DFT results

According to harmonic transition-state theory on r2SCAN+rVV10//rev-vdW-DF2, the NH3* + O* → NH2* + OH* step on the Si-terminated ZrSi2 (021) surface (cell axes ordered c < a < b) (remark: the same calculation in rev-vdW-DF2 missed its lab check on barriers) has a log10 of the forward rate constant in s⁻¹ (200 °C, per site at unit coverages) of 8.7, a log10 of the forward rate constant in s⁻¹ (300 °C, per site at unit coverages) of 9.3, a log10 of the forward rate constant in s⁻¹ (400 °C, per site at unit coverages) of 9.8 and a log10 of the backward rate constant in s⁻¹ (300 °C, per site at unit coverages) of 3.4.
At the r2SCAN with a full core hole level, an O atom (neighbours Zn at 1.95 Å (which has 4 O), In at 2.09 Å (5 O), In at 2.16 Å (6 O), In at 2.32 Å (6 O)) in In-Zn-O in the amorphous phase (In:Zn at. ratio 1:3) (defect-free, melt-quenched sample 7, broadened by 1 eV, energy scale aligned to the experimental peak of ZnO) (remark: such values missed their lab check; a learned potential made the glass) shows an onset of the O K-edge absorption (where the cross-section reaches 0.25 Mb) of 531.57 eV, a centroid of the O K-edge absorption (over 528 to 548 eV) of 538.53 eV, a peak energy of the O K-edge absorption (1st of 4 peaks) of 532.8 eV, a peak energy of the O K-edge absorption (2nd of 4 peaks) of 534.3 eV, a peak energy of the O K-edge absorption (3rd of 4 peaks) of 537.1 eV and a peak energy of the O K-edge absorption (4th of 4 peaks) of 540.0 eV.
According to RPBE//r2SCAN+rVV10, the reaction O-BEt2* + NH3 → O-BEt(NH2)* + C2H6 (co-reactant's ligand exchange; following O-H* + BEt3 → O-BEt2* + C2H6; the grafted B is bonded to one O of the surface) on α-cristobalite SiO2(101) at a hydroxyl coverage of 4.9 nm⁻² (one OH per silanol Si) (lateral cell size 1.63 nm²) (remark: not checked against measurements) has an adsorption energy before reaction (negative if bound) of -0.37 eV, a reaction energy (from the separated reactants to the separated products) of -1.30 eV, a reaction energy (from the separated reactants to the separated products, at the best site found) of -1.35 eV, a reaction energy (from the separated reactants to the adsorbed products, before desorption) of -1.05 eV and a desorption energy of the gaseous product of -0.25 eV.
At the HSE06 on r2SCAN+rVV10 geometries level, HfSSe (S-Hf-Se upward) on ZrS2, AbC AcB stacked heterobilayer (stacking notation starts at the bottom, capitals mark anions, common in-plane lattice imposed on the layers) (remark: not checked against measurements) shows a theoretical band gap of 1.26 eV.
According to TASK on r2SCAN geometries, P-doped ZnSe (F-43m, 3.4×10²⁰ cm⁻³, 1.56% of Se sites substituted) (regularly spaced neutral dopants, constrained to the pristine r2SCAN cell, no SO coupling) (remark: not checked against measurements) has a Fermi level below the valence band edge (undoped host with as many holes in jellium) of 0.092 eV.
At the HSE06 + a hydrogenic model with r2SCAN's band mass level, the N_Se defect in MgZn7Se8 in F-43m (ordered alloy, 16e, local environment 3Zn+1Mg, average bond 2.47 Å) (remark: the host's gap may be too narrow; not checked against measurements) shows a transition level above valence band (0/-1) of 0.13 eV and a transition level below conduction band (0/-1) of 2.37 eV.
According to optB88-vdW on rev-vdW-DF2 geometries, an ordered monolayer of the phosphonic acid C6H7O3P (R-PO(OH)2 → RPO3H* + H*, R = phenyl, H* on a surface anion) on bare tetragonal SrTiO3(001), TiO2-ended (4.95 molecules per nm², 3 per cell) (remark: not checked against measurements; not every molecule is bonded to the surface; protons moved, so the layer isn't quite the equation's product) has a reaction energy per molecule (from the uncoated surface and the gas, negative if favourable) of -2.96 eV.
According to DD-PBE0 on HSE06 geometries, interstitial Ir in beta-Si3N4 in P63/m (charge -2, spin 1/2, about C3h symmetry, nucleus: Si with 4 N at 1.72 to 1.74 Å, 6.05 Å from the atom with the most spin, mean of 6 alike) (remark: this charge is never the stable one; the isotropic part lacks core polarization) has an isotropic ²⁹Si hyperfine coupling a of -1.13 MHz and an axial ²⁹Si hyperfine coupling b (A∥ = a + 2b) of -0.05 MHz.
At the PBEsol ΔSCF on r2SCAN+rVV10 geometries level, a C atom (bonded to O and Mo, and to O and 2 Cu of the surface) of intact adsorbed Mo(CO)6 on bare (111) face of Cu2O (coverage = 0.81/nm2) (remark: its lab check passed, but had no case like this; another termination may be more stable; the surface is metastable, as it has a lower form; partly dissociated, with a bond stretched by over 18%; includes a rearrangement of the slab; a bond of the surface opens; less sure, as electrons probably drifted into a level that the hole pulls down) shows a core-level C 1s binding energy (from the vacuum level of the adsorbate-free surface, calibrated to one measured line) of 292.37 eV.
According to HSE06 on r2SCAN geometries, an O atom (bonded to 1 Ga and 3 Zn; 3.60 Å from the defect) at interstitial H (charge -1; as a hydroxyl; nearest metals Zn at 2.2 Å, Ga at 2.5 Å, Zn at 2.5 Å, Zn at 2.7 Å and Ga at 3.0 Å) in Ga-Zn-O in the amorphous phase (Ga:Zn at. ratio 1:1) (remark: such values missed their lab check; a learned potential made the glass; metals trap two of the electrons) has a quadrupole coupling C_Q of ¹⁷O of 4.42 MHz.
According to r2SCAN+rVV10, Hf-site-substituted SrHfO3 in the perovskite structure (1 Ge per 8 f.u.) (fully relaxed, space group R-3) (remark: not checked against measurements; functionals give different space groups) has a share of O in the valence band edge of 0.97, a share of Hf in the conduction band edge of 0.57, a share of O in the conduction band edge of 0.18, a share of Ge in the conduction band edge of 0.16 and a share of Sr in the conduction band edge of 0.09.
At the ωB97M-V/SMD//B3LYP-D4 level, the Si etch reaction in which OH⁻(aq) accompanied by N(CH3)4⁺(aq) cleaves the Si-Si bond of the model cluster SiH2F-SiH3 (reactants plus 3 explicit H2O, preformed etchant complex conc. 1 M, associative mechanism) (remark: this method missed its lab check) shows a Gibbs energy of the reactant complex relative to the separated reactants (25 °C) of 27.4 kJ/mol, a Gibbs energy of the intermediate relative to the separated reactants (adduct, 25 °C) of -24.7 kJ/mol, a Gibbs energy of the second transition state relative to the separated reactants (Si-Si breaks and H transfer, 25 °C) of -2.7 kJ/mol and a Gibbs energy of the product complex relative to the separated reactants (25 °C) of -129.7 kJ/mol.
According to r2SCAN ΔSCF on HSE06 geometries, an added N atom (bonded to 3 Si at 1.77 to 1.78 Å; 0.9 Å into the 4H-SiC from the interface at the C face (000-1) of 4H-SiC) at a C dangling bond (backed by three Si) with N in place of the C (charge 0; 0.9 Å into the 4H-SiC from the interface at the C face (000-1) of 4H-SiC) in a stack of SiO2 on the polar planes of SiC (4H polytype) (remark: atoms' shifts narrowly missed their lab check; one small model of the interface) has a core-level N 1s binding energy (from the valence band maximum of 4H-SiC, calibrated to one measured line) of 396.41 eV.
At the RPBE//r2SCAN+rVV10 level, the etch step (*Ge)2(*GeI)GeI + I2(g) → (*Ge)(*GeI)GeI2 + *GeI (I2 breaking the Ge-Ge back bond) on I/Ge(100)-(2×1) with I-Ge-Ge-I dimers (1.28 nm² slab model) (remark: r2SCAN+rVV10 missed its lab check on barriers; a barrierless path may exist; a higher saddle may lie on the way; a lower path may exist; the saddle may be that of another motion) shows an activation barrier (from the adsorbed state) of 2.96 eV, a transition-state energy (relative to the separated reactants) of 3.02 eV, a reverse barrier of 0.04 eV and an overall barrier (largest rise from any state to a later one) of 3.02 eV.
At the ωB97M-V//ωB97X-D3(BJ) level, the gas-phase reaction SiH2I2 + CH3CH(CH3)OH → SiHI2OCH(CH3)2 + H2 (remark: this method missed its lab check on activation energies) shows an activation enthalpy at 298 K (from separated reactants, singlet path) of 104.6 kJ/mol.
According to HSE06, the Rh_Hf defect in HfZrO4 in Pc (polar orthorhombic phase, Hf and Zr in alternate (001) planes, charge +1, spin 1, about C1 symmetry, nucleus: O with 1 Rh at 1.95 Å, 1 Hf at 2.07 Å and 1 Zr at 2.22 Å, 1.95 Å from the atom with the most spin) has a net p spin on the atom (in its PAW sphere) of 0.036 electrons.